Calculated properties

According to PBEsol, the (010) surface of VMo4 [C2/m] (6.6 Å film) has a computed band gap of 0.00 eV.

According to HSE06, 4H-germanium has a computed band gap of 0.62 eV.

According to HSE06, Al5NbTi2 [I4/mmm] has a computed band gap of 0.00 eV.

According to HSE06, a (11-20) slab of vanadium sesquisulfide [R-3c] (slab thickness = 8.4 Å) (remark: doubtful) has a computed band gap of 0.63 eV.

According to HSE06, a (001) slab of CrLiGe2O6 [C2/c] (slab thickness = 10.2 Å) has a computed band gap of 2.83 eV.

According to HSE06, SnY4SbSe2 [P2/m] has a computed band gap of 0.00 eV.

At the HSEsol level, Ni2Mn3 [P4/mmm] shows a computed band gap of 0.00 eV.

At the HSE06+D3(BJ) level, a two-dimensional crystal of ordered WS1.5Te0.5 [C2/m] (1 layer thick) shows a computed band gap of 2.08 eV.